{"formula": "hexagonal W2Ir3Co3", "sg": "P-6m2", "xc": "PET-OMat-S (machine-learned potential)", "energy of formation [eV per atom]": -0.2}
{"formula": "trigonal CaSn2S3", "sg": "P-3m1", "xc": "DFT (r2SCAN)", "median energy of the optical transitions [eV]": 3.671}
{"formula": "orthorhombic GaNbF8", "sg": "Amm2", "case": "on the lattice of InNbF8", "xc": "rev-vdW-DF2", "onset of strong absorption (10 per μm) [eV]": 4.782, "reflectance at 589 nm [%]": 7.410, "refractive index at 589 nm": 1.748, "extinction coefficient at 589 nm": 0.000, "refractive index at 193 nm": 1.886, "extinction coefficient at 193 nm": 0.840}
{"formula": "tetragonal Li2KICl2", "sg": "I-42m", "xc": "DFT (r2SCAN)", "mean electron mass [electron masses]": 0.43}
{"formula": "cubic ZrCu4Mg", "sg": "F-43m", "xc": "r²SCAN-L", "energy of formation [eV per atom]": -0.1}
{"formula": "tetragonal BaLaS2Br", "sg": "P4/nmm", "xc": "DFT (r2SCAN)", "density of states within about 0.2 eV of the Fermi level [states/eV per atom]": 0.192}
{"formula": "orthorhombic SrCo3O4", "sg": "Cmmm", "xc": "DFT (r2SCAN)", "volume [Å³ per atom]": 13}
{"formula": "rhombohedral Mg2Co3Ga", "sg": "R-3m", "xc": "MS-PBEl", "net moment [μB per atom]": 0.7}
{"formula": "tetragonal MgLa2Li3Al4", "sg": "P-4m2", "xc": "hybrid DFT (HSE06)", "volume [Å³ per atom]": 22}
{"formula": "rhombohedral Ga5Al2P3Sb4", "sg": "R3m", "xc": "MACE-MPA-0 (machine-learned potential)", "energy of formation [eV per atom]": -0.2}
{"formula": "Na2Zn2SbAs", "sg": "P-4m2", "xc": "hybrid DFT (HSE06)", "volume [Å³ per atom]": 23}
{"formula": "Ca2Co3Cd", "sg": "R-3m", "case": "spins up-up-down", "xc": "DFT (r2SCAN)", "density of states within about 0.2 eV of the Fermi level [states/eV per atom]": 0.628, "spin polarisation near the Fermi level [%]": -17.86, "largest spin moment on one atom [μB]": 1.853}
{"formula": "monoclinic LaRuPbSi", "sg": "P21/m", "xc": "optB88-vdW", "calculated band gap [eV]": 0.0}
{"formula": "FePbGe", "sg": "Ima2", "xc": "DFT (PBEsol)", "volume [Å³ per atom]": 17}
{"formula": "tetragonal BaHfP2", "sg": "P4/nmm", "xc": "PET-OMat-S (machine-learned potential)", "volume [Å³ per atom]": 29}
{"formula": "Co3BSn", "sg": "Pm-3m", "xc": "v2-sregTM", "density of states within about 0.2 eV of the Fermi level [states/eV per atom]": 0.701}
{"formula": "cubic AlCo2", "sg": "Fd-3m", "xc": "WC", "density of states within about 0.2 eV of the Fermi level [states/eV per atom]": 1.263, "spin polarisation near the Fermi level [%]": -59.84, "largest spin moment on one atom [μB]": 1.299}
{"formula": "tetragonal Pt3Ni4Cu", "sg": "I4/mmm", "case": "at 5 GPa", "xc": "rVV10", "remark": "doubtful", "magnetocrystalline anisotropy (positive for an easy axis) [meV/atom]": 0.335, "magnetocrystalline anisotropy per volume (positive for an easy axis) [MJ/m³]": 4.141}
{"formula": "monoclinic InGa5Te3Se3", "sg": "Cm", "case": "at 0.5 GPa", "xc": "r²SCAN+D3(BJ)", "longest distance from Te to its first shell of neighbours [Å]": 2.811, "change in volume [%]": -2.451}
{"formula": "rhombohedral CdMgSeTe", "sg": "R3m", "xc": "SG4", "volume [Å³ per atom]": 30}
{"formula": "orthorhombic Au2ScInS4", "sg": "P2221", "case": "on the lattice of Ag2ScInS4", "xc": "hybrid DFT (HSE06)", "mean distance to the nearest neighbour [Å]": 2.378, "mean distance from the Au site to its 4 nearest neighbours [Å]": 2.686}
{"formula": "Mg2ZnSe2Te", "sg": "I-4m2", "case": "+2.25% shear strain between [100] and [001]", "xc": "evGW@r²SCAN", "calculated smallest direct gap [eV]": 3.451}
{"formula": "hexagonal Ca2AgHgAs2", "sg": "P-6m2", "xc": "DFT (PBEsol)", "density of states within about 0.2 eV of the Fermi level [states/eV per atom]": 0.246}
{"formula": "tetragonal MgY2Ni4Ge3", "sg": "P-4m2", "xc": "DFT (r2SCAN)", "volume [Å³ per atom]": 16}